Simulation summary

crystal  method  Mo-N distance in the transition state (breaking bond) [Å]  magnitude of the transition state's imaginary frequency (rigid slab) [cm-1]  net Bader charge on the adsorbate in the transition state [e]  zero-point correction to the forward barrier [eV]
Mo(NH2)Cl3* → MoCl3* + NH2* on the Mo/N-terminated β-Mo2N(001) surface  rev-vdW-DF2  2.72  149  -1.37  -0.04